Calculated properties

When a lone Mn atom adsorbed on Ag(111) with both in-plane lattice constants expanded by 3% is calculated with r2SCAN+rVV10, the distance to the nearest Ag atom (at the easiest hop's saddle) is 2.59 Å, the height above the clean surface's outermost atom (at the easiest hop's saddle) is 1.95 Å, the Bader charge (at the easiest hop's saddle) is 0.55 e and the magnitude of its Hirshfeld spin moment (at the easiest hop's saddle) is 4.97 μB.